DFT results

[LAK on r2SCAN geometries] bulk SnO2 (P42/mnm) in which V substitutes for 4.17 mol% of the Sn (dopant density 1.1×10²¹ cm⁻³), without spin-orbit coupling, periodic arrangement of neutral dopant atoms, undoped bulk r2SCAN cell dimensions (remark: not checked against measurements): mean energy of the lowest V d resonance in the minority spin channel of the conduction band relative to the VBM = 3.21 eV, bottom edge of the lowest V d level (minority spin) in the CB relative to the VBM = 3.09 eV, upper edge of the lowest minority-spin V d band in the conduction band, above the VBM = 3.31 eV, occupancy of the lowest V d level in the conduction band, minority spin = 0.0 %, V weight of the lowest minority-spin V d level in the conduction band = 85 %